Hf3Si on amorphous HfSiO4 by r2SCAN with HSE06 band edges (remark: a learned potential made the glass; doubtful) => p-type Schottky barrier 4.94 eV